DFT results

BaF2 in Fm-3m, fluorite-type structure, in shear on (111) along [11-2], other stresses relaxed | HSE06 on r2SCAN geometries (remark: past the first instability in r2SCAN; on a coarse k-mesh that may miss the band edges) | bandgap at the r2SCAN peak stress: 7.27 eV